Computed values

- Sr4N2BrI (space group R-3m), V_Sr (q = 0) center (site 2 of 2), 32-atom host supercell: r2SCAN mean outward shift of the defect site's first shell of neighbours 0.237 Å, largest shift of a host atom 0.238 Å
- Zn4Cu2AuNi (space group R-3m), V_Zn (q = 0) center (next to 3 Au, 4 Cu, 1 Ni and 6 Zn), 32-atom host supercell: r2SCAN (remark: doubtful: a label or description may not fit the structure that was computed) mean outward shift of the defect site's first shell of neighbours -0.043 Å
- InZnF5 (space group C2/c), In_Zn (q = 0) center, 28-atom host supercell: r2SCAN mean outward shift of the defect site's first shell of neighbours 0.063 Å, largest shift of a host atom 0.311 Å
- weberite-type CrNiNa2F7, Ni_Cr (q = 0) center, 44-atom host supercell: r2SCAN (remark: not the ground state) mean outward shift of the defect site's first shell of neighbours 0.059 Å, largest shift of a host atom 0.151 Å
- Ta2NbTi2C5 (space group R-3m), V_Ta (q = 0) center, 40-atom host supercell: r2SCAN mean outward shift of the defect site's first shell of neighbours 0.059 Å, largest shift of a host atom 0.075 Å
- Pd6ScLa (space group P4/mmm), V_Sc (q = 0) center, 32-atom host supercell: r2SCAN mean outward shift of the defect site's first shell of neighbours -0.025 Å, largest shift of a host atom 0.083 Å
- Ru7Nb2Ta2Ti3 (space group Pm), V_Ru (q = 0) center (site 3 of 7), 28-atom host supercell: r2SCAN mean outward shift of the defect site's first shell of neighbours -0.026 Å, largest shift of a host atom 0.123 Å
- AuBiO2 (space group C2/m), neutral Bi vacancy, 32-atom cell: r2SCAN mean outward shift of the defect site's first shell of neighbours 0.271 Å, largest shift of a host atom 1.128 Å